Computed values

optB86b-vdW+U run on F12 K4 Mg3 Ni1 (Im3̄m) (remark: doubtful: it includes the strain energy of another functional's geometry) finished: mixing energy relative to KNiF₃ and KMgF₃ in the Pm3̄m structure = -2.055 meV per atom